Computed values

With r²SCAN+rVV10, we obtain for GeP2Br2 in P21 a splitting between the top two valence bands at the VBM of 1.54 eV, a minimum energy separation to the next conduction band for states near the CBM of 0.26 eV, a minimum splitting between the top two valence bands near the VBM of 1.19 eV, an absolute CBM offset between spin channels of 0.00 eV, a depth of the highest opposite-spin valence state below the valence band maximum of 0.00 eV and an average in-plane mh* of 0.31 m_0. Calculations on In3Si2H2S3 in P21/m with r²SCAN+rVV10 yield a splitting between the top two valence bands at the VBM of 0.00 eV, a minimum energy separation to the next conduction band for states near the CBM of 0.11 eV, a minimum splitting between the top two valence bands near the VBM of 0.00 eV, an absolute CBM offset between spin channels of 0.00 eV, a depth of the highest opposite-spin valence state below the valence band maximum of 0.00 eV and an average in-plane mh* of 0.25 m_0. Calculations on Tl2Zr(BO3)2 in R-3m with r²SCAN yield a splitting between the top two valence bands at the VBM of 0.37 eV, a minimum energy separation to the next conduction band for states near the CBM of 0.53 eV and a minimum splitting between the top two valence bands near the VBM of 0.35 eV. With r²SCAN, we obtain for inverse spinel Mg2SnO4 in Imma a splitting between the top two valence bands at the VBM of 0.04 eV, a minimum energy separation to the next conduction band for states near the CBM of 2.38 eV and a minimum splitting between the top two valence bands near the VBM of 0.00 eV. With r²SCAN, we obtain for BaGa2Ge2O8 in C2/c a splitting between the top two valence bands at the VBM of 0.01 eV, a minimum energy separation to the next conduction band for states near the CBM of 1.51 eV, a minimum splitting between the top two valence bands near the VBM of 0.00 eV, an absolute CBM offset between spin channels of 0.00 eV and a depth of the highest opposite-spin valence state below the valence band maximum of 0.00 eV. With r²SCAN+rVV10, we obtain for rhombohedral ZnIn2S4 in R3m a splitting between the top two valence bands at the VBM of 0.00 eV, a minimum energy separation to the next conduction band for states near the CBM of 1.41 eV, a minimum splitting between the top two valence bands near the VBM of 0.00 eV and an average in-plane electron effective mass of 0.20 m_0. Calculations on CaGa2SiO6 in P21 with r²SCAN yield a splitting between the top two valence bands at the VBM of 0.03 eV, a minimum energy separation to the next conduction band for states near the CBM of 1.76 eV, a minimum splitting between the top two valence bands near the VBM of 0.00 eV, an absolute CBM offset between spin channels of 0.00 eV and a depth of the highest opposite-spin valence state below the valence band maximum of 0.00 eV. With r²SCAN+rVV10, we obtain for ReAlSi in P4/nmm a splitting between the top two valence bands at the VBM of 0.13 eV, a minimum energy separation to the next conduction band for states near the CBM of 1.45 eV, a minimum splitting between the top two valence bands near the VBM of 0.09 eV, a heavier-carrier mean m* of 0.52 m_0 and an electron–hole directional contrast of 23.7. With r²SCAN, we obtain for Sr2MnZnSb2F2 in P-4m2 a splitting between the top two valence bands at the VBM of 0.22 eV, a minimum energy separation to the next conduction band for states near the CBM of 0.01 eV and a minimum splitting between the top two valence bands near the VBM of 0.13 eV. Calculations on MgGeO3 in Ibca with r²SCAN yield a splitting between the top two valence bands at the VBM of 0.02 eV, a minimum energy separation to the next conduction band for states near the CBM of 2.58 eV, a minimum splitting between the top two valence bands near the VBM of 0.00 eV, an absolute CBM offset between spin channels of 0.00 eV and a depth of the highest opposite-spin valence state below the valence band maximum of 0.00 eV. Calculations on K2ZrO3 in Cmcm with r²SCAN yield a splitting between the top two valence bands at the VBM of 0.32 eV, a minimum energy separation to the next conduction band for states near the CBM of 0.89 eV and a minimum splitting between the top two valence bands near the VBM of 0.12 eV. Calculations on In3AsSe2I2 in Imm2 with r²SCAN+rVV10 yield a splitting between the top two valence bands at the VBM of 0.46 eV, a minimum energy separation to the next conduction band for states near the CBM of 1.26 eV and a minimum splitting between the top two valence bands near the VBM of 0.31 eV.